{"formula": "bixbyite In₂O₃", "case": "indium-site ruthenium, charge state +2, total spin 3/2, In site with CN = 6 (avg. In–O 2.18 Å), point group ≈ S₆", "xc": "HSE06", "net spin magnetization summed over all In sites [electrons]": 0.06, "net spin magnetization summed over all O sites [electrons]": 0.74, "net spin magnetization summed over all Ru sites [electrons]": 2.20}